1. hexagonal HfPdZn4 (P6/mmm): r²SCAN Pd quadrupolar coupling constant CQ (absolute value) 38.2 MHz, max. NQR freq. (Pd) 11.5 MHz, EFG Vzz (Zn) 4.60 ×10²¹ V/m², asymmetry parameter η of the Zn EFG tensor 0.00, Zn quadrupolar coupling constant CQ (absolute value) 13.6 MHz, max. NQR freq. (Zn) 4.07 MHz
2. trigonal CaInIrO6 (P-31c): r²SCAN In quadrupolar coupling constant CQ (absolute value) 116 MHz, max. NQR freq. (In) 19.4 MHz, EFG Vzz (O) 5.46 ×10²¹ V/m², asymmetry parameter η of the O EFG tensor 0.52, O quadrupolar coupling constant CQ (absolute value) 3.38 MHz, max. NQR freq. (O) 0.968 MHz